Computed values

Within r²SCAN, MgRhIrGa (F-43m) is found to have a plasma frequency ωp of 6.61 eV, a r.m.s. Fermi speed of 9.74 ×10⁵ m/s and a product of electrical resistivity ρ and carrier mean free path λ of 11.0 ×10⁻¹⁶ Ω m².
Within r²SCAN, ScMn₄Si₂ (P4₂/mnm) is found to have a DOS(EF) of 0.60 per eV per atom.
Within r²SCAN, Nd₂SiO₄Se (Pbcm) is found to have a mean atoms-in-molecules (AIM) basin volume for Nd of 16.9 Å³, a mean atoms-in-molecules (AIM) basin volume for Si of 2.8 Å³, a mean atoms-in-molecules (AIM) basin volume for O of 13.7 Å³ and a mean atoms-in-molecules (AIM) basin volume for Se of 32.2 Å³.
Sr₂NiF₆ (P4₂/mnm) was studied in r2SCAN+U, where its zz component of the Sr electric-field-gradient tensor in its principal axis system equals 5.23 ×10²¹ V/m², its asymmetry parameter η of the Sr EFG tensor equals 0.09, its magnitude of the Sr quadrupole coupling constant equals 38.6 MHz, its Sr NQR frequency ν_NQR (highest line) equals 6.43 MHz, its zz component of the Ni electric-field-gradient tensor in its principal axis system equals -0.84 ×10²¹ V/m² and its asymmetry parameter η of the Ni EFG tensor equals 0.27.